Computed values

[DFT-HSE06] URe2 in Fd-3m (remark: doubtful): formation energy = -0.06 eV per atom